Calculated properties

CuInSe2 in P2/m (ion: Cu, by: vacancy, directions: 1) was studied in a learned potential (on structures that it relaxed and DFT didn't), where its E_m(V_Cu) along the lowest-barrier path (MLIP) equals 0.63 eV.